First-principles data

* Pt3TeSe5 (space group R3), sheet, 1 layer: HSE06+BSE binding energy of the lowest zero-momentum exciton 0.512 eV, first bright exciton energy E_X 1.539 eV
* antifluorite potassium monoxide: HSE06+BSE binding energy of the lowest zero-momentum exciton 0.684 eV
* yttrium silver sulfide YAgS2 (space group P-42_1m, tetragonal), (001) facet, 4.1 Å slab: HSE06+BSE binding energy of the lowest zero-momentum exciton 1.157 eV, first bright exciton energy E_X 2.776 eV
* strontium molybdenum tungsten oxide Sr2MoWO8 (space group I-4m2, tetragonal): HSE06+BSE binding energy of the lowest zero-momentum exciton 2.337 eV, first bright exciton energy E_X 3.742 eV, refractive index at 589 nm including excitonic effects 1.841
* potassium scandium fluoride K3ScF6 (space group C2/m, monoclinic): G0W0+BSE binding energy of the lowest zero-momentum exciton 3.151 eV, first bright exciton energy E_X 7.623 eV, refractive index at 589 nm including excitonic effects 1.434
* strontium tantalum oxide Sr5Ta4O15 (space group P-3m1, trigonal): HSE06+BSE binding energy of the lowest zero-momentum exciton 0.520 eV, refractive index at 589 nm including excitonic effects 2.182
* ordered Cd0.5Zn0.5O (010) (space group Pna2_1, orthorhombic), 3.4 Å slab: HSE06+BSE binding energy of the lowest zero-momentum exciton 1.739 eV, first bright exciton energy E_X 1.766 eV
* BaSnF6 (space group R-3m): HSE06+BSE binding energy of the lowest zero-momentum exciton 2.114 eV, first bright exciton energy E_X 6.077 eV, strong optical absorption onset E_onset at 10 μm⁻¹ 5.900 eV, R(589 nm) 4.939 %, real part of the complex refractive index at 589 nm 1.571
* Li2PtH6 (space group Fm-3m), (111) surface, 7.6 Å film: HSE06+BSE binding energy of the lowest zero-momentum exciton 1.187 eV, first bright exciton energy E_X 4.130 eV
* BeK2GeCl6 (space group R3, rhombohedral): G0W0+BSE binding energy of the lowest zero-momentum exciton 1.317 eV, first bright exciton energy E_X 5.008 eV, refractive index at 589 nm including excitonic effects 1.733
* titanium palladium sulfide Ti2PdS6 (space group P-1, triclinic), nanosheet, 1L: HSE06+BSE binding energy of the lowest zero-momentum exciton 0.496 eV, first bright exciton energy E_X 0.891 eV
* CdO (cadmium(II) oxide) (space group P6_3/mmc, hexagonal), (0001) facet, 4.7 Å slab: HSE06+BSE binding energy of the lowest zero-momentum exciton 0.598 eV, first bright exciton energy E_X 1.242 eV
* yttrium tantalum niobium oxide Y2TaNbO8 (space group C2, monoclinic): G0W0+BSE binding energy of the lowest zero-momentum exciton 1.132 eV, first bright exciton energy E_X 5.671 eV, refractive index at 589 nm including excitonic effects 2.135
* HgPH3 (space group P2_1/m, monoclinic), nanosheet, 1L: HSE06+BSE binding energy of the lowest zero-momentum exciton 1.243 eV, first bright exciton energy E_X 2.122 eV
* SrHfO3 (strontium hafnium oxide) (space group Ima2, orthorhombic): HSE06+BSE binding energy of the lowest zero-momentum exciton 0.642 eV, first bright exciton energy E_X 4.332 eV, refractive index at 589 nm including excitonic effects 1.969
* calcium magnesium oxide Ca3MgO12 (space group C2, monoclinic): HSE06+BSE binding energy of the lowest zero-momentum exciton 2.683 eV
* tetragonal sodium aluminium hydride (101), 4.5 Å slab: HSE06+BSE binding energy of the lowest zero-momentum exciton 2.173 eV, first bright exciton energy E_X 4.023 eV
* calcium platinum hydride CaPtH4 (space group Immm, orthorhombic), (001) facet, 10.2 Å slab: HSE06+BSE binding energy of the lowest zero-momentum exciton 0.651 eV, first bright exciton energy E_X 1.874 eV
* RhTeBr (space group C2/m, monoclinic), nanosheet, 1L: HSE06+BSE binding energy of the lowest zero-momentum exciton 0.686 eV
* Ca2GeS4 (001) (space group Fddd, orthorhombic), 3.8 Å slab: HSE06+BSE binding energy of the lowest zero-momentum exciton 1.535 eV, first bright exciton energy E_X 2.367 eV
* SnSeO5 (space group C2/c, monoclinic): HSE06+BSE binding energy of the lowest zero-momentum exciton 0.716 eV, R(589 nm) 9.470 %, real part of the complex refractive index at 589 nm 1.889
* GaSF (space group P3m1), sheet, 2 layers: HSE06+BSE binding energy of the lowest zero-momentum exciton 0.554 eV
* Mo2Li2RbCsO8 (space group P3, trigonal): HSE06+BSE binding energy of the lowest zero-momentum exciton 3.110 eV, first bright exciton energy E_X 4.244 eV, refractive index at 589 nm including excitonic effects 1.734
* Ba2YTaO6 (barium yttrium tantalate) (space group I4/m, tetragonal): HSE06+BSE binding energy of the lowest zero-momentum exciton 0.626 eV, refractive index at 589 nm including excitonic effects 2.197